* Ga2In2PAs2Sb (Pm): PBEsol average distance d_avg from Ga to the 4 nearest atoms 2.506 Å, average distance d_avg from In to the 4 nearest atoms 2.642 Å
* GaCs4B3Se12 (P1): PBE average distance d_avg from Ga to the 4 nearest atoms 2.437 Å
* Ga3AlZnCdO8 (Cm): PBE average distance d_avg from Ga to the 4 nearest atoms 1.988 Å, average distance d_avg from Al to the 4 nearest atoms 1.843 Å
* indium gallium aluminum antimonide InGa2Al3Sb6 (C2): PBE average distance d_avg from Ga to the 4 nearest atoms 2.695 Å, average distance d_avg from In to the 4 nearest atoms 2.842 Å
* ordered In0.75Ga0.25Se (P1): PBE+D3(BJ) average distance d_avg from Ga to the 4 nearest atoms 2.563 Å
* InGaAl2O6 (Cm): PBE average distance d_avg from Ga to the 4 nearest atoms 1.861 Å, average distance d_avg from In to the 4 nearest atoms 2.145 Å
* GaAl3TeSeS2 (P1): PBEsol average distance d_avg from Ga to the 4 nearest atoms 2.489 Å
* Ga2In2SbP3 (Cmm2): PBE average distance d_avg from Ga to the 4 nearest atoms 2.493 Å
* monoclinic AlGaO3 (C2/m): PBEsol average distance d_avg from Ga to the 4 nearest atoms 1.845 Å
* In2GaAs2Sc3N8 (Pm): r²SCAN average distance d_avg from Ga to the 4 nearest atoms 2.030 Å, average distance d_avg from As to the 4 nearest atoms 2.179 Å
* GaIn2Al3P3As3 (Cm): PBEsol average distance d_avg from Ga to the 4 nearest atoms 2.392 Å, average distance d_avg from In to the 4 nearest atoms 2.555 Å
* cadmium aluminum gallium sulfide Cd2Al3GaS8 (C2): r²SCAN average distance d_avg from Ga to the 4 nearest atoms 2.286 Å, average distance d_avg from Al to the 4 nearest atoms 2.257 Å
* Ga2In3P3As2 (Cm): PBE average distance d_avg from Ga to the 4 nearest atoms 2.460 Å
* lutetium aluminum gallium oxide LuAl2GaO6 (Cm): PBE average distance d_avg from Ga to the 4 nearest atoms 2.032 Å, average distance d_avg from Al to the 4 nearest atoms 1.798 Å
* indium aluminum gallium antimonide In3AlGa2Sb6 (C2): PBEsol average distance d_avg from Ga to the 4 nearest atoms 2.674 Å, average distance d_avg from Al to the 4 nearest atoms 2.691 Å
* Ga2BAs3 (Cmc21): PBEsol average distance d_avg from Ga to the 4 nearest atoms 2.459 Å
* Ga2AlInAs3Sb (Cm): PBEsol average distance d_avg from Ga to the 4 nearest atoms 2.527 Å, average distance d_avg from Al to the 4 nearest atoms 2.523 Å
* Ga4AlAsSb4 (Cm): r²SCAN average distance d_avg from Ga to the 4 nearest atoms 2.614 Å, average distance d_avg from Al to the 4 nearest atoms 2.656 Å
* monoclinic Ga2O3: PBE average distance d_avg from Ga to the 4 nearest atoms 1.928 Å
* beryllium aluminum gallium oxide Be2Al3GaO8 (Pm): PBE average distance d_avg from Ga to the 4 nearest atoms 1.845 Å, average distance d_avg from Al to the 4 nearest atoms 1.784 Å
* ordered Ga0.6Al0.4N (Cm): PBEsol average distance d_avg from Ga to the 4 nearest atoms 1.947 Å
* Ga2Al2As3Sb (Pmm2): r²SCAN average distance d_avg from Ga to the 4 nearest atoms 2.513 Å
* ordered GaP0.125As0.875 (Cm): PBE average distance d_avg from Ga to the 4 nearest atoms 2.476 Å
* AlGa3InPAs4 (Cm): r²SCAN average distance d_avg from Ga to the 4 nearest atoms 2.446 Å, average distance d_avg from In to the 4 nearest atoms 2.605 Å
* Ga3InPAs3 (Pm): PBEsol average distance d_avg from Ga to the 4 nearest atoms 2.438 Å
* Al4GaP4Sb (Cm): PBE average distance d_avg from Ga to the 4 nearest atoms 2.415 Å, average distance d_avg from Al to the 4 nearest atoms 2.456 Å
* In2AlGaO6 (Cm): PBEsol average distance d_avg from Ga to the 4 nearest atoms 1.850 Å, average distance d_avg from Al to the 4 nearest atoms 1.804 Å